First-principles data

r2SCAN+rVV10 gives initially bare InP(110), after adsorbing 4.1 N per nm² (1.47 nm² cell) (remark: a rebuilt layer, which a real surface needn't reach) an avg. Bader charge of added N (bonded to 2 P, ≥1 of them > 0.6 Å above it) of -2.08 e and a mean length of the bonds from added N to its P neighbours (2 bonded, one or more over 0.6 Å higher than the N) of 1.642 Å.

optB88-vdW//rev-vdW-DF2 predicts that SiF$_2$ adsorbed on Si-terminated ZrSi$_2$(021) (axes c < a < b) (remark: the same calculation in rev-vdW-DF2 missed its lab check) has an adsorption energy, with more negative values meaning stronger binding of -2.03 eV and a ΔE$_f$ (vs. HF(g), SiH$_4$(g), H$_2$(g)) of -3.23 eV.